Ir (space group Fm-3m), Li on Ir's site / r2SCAN meta-GGA / Li Bader charge: 0.85 e / μ(Li): 0.0 μB / V$_{rel}$: -2.6 Å³ / d$_{min}$(Li-Ir): 2.70 Å